Calculated properties

According to DFT-PBEsol, TaNbCN (P3m1, no. 156) has a volume of 10.7 Å³/atom.

According to DFT-PBEsol, Cd3Zn3S5Se (P3m1, no. 156) has a volume of 22.5 Å³/atom.